Calculated properties

Crystal; Space group; System; Method; Density of states within about 0.4 eV of the Fermi level [states/eV per atom]
InAl2C; P6_3/mmc; Zn_In center, 1 in 8; DFT (LDA); 0.187